Computed values

Crystal & Symmetry & Functional & Optical dielectric constant (AMSET input) \\
\hline
monoclinic NaGaW2O8 & P2/c, no. 13 & perturbation theory (r2SCAN+U) & 4.0 \\
Cs2NaBiCl6 & Fm-3m & perturbation theory (r2SCAN) & 2.9 \\